Computed values

DFT (r2SCAN) predicts that PdPBr (Cmcm) has a calculated difference between the minimum direct gap and the fundamental band gap of the freestanding monolayer of 0.00 eV, a monolayer ionization potential of 6.15 eV, a vacuum-level shift from one side of a freestanding layer to the other of 0.00 eV, a calculated band gap increase from bulk to freestanding monolayer of 0.11 eV and a net sheet magnetisation of a free-standing layer of 0 μB per nm².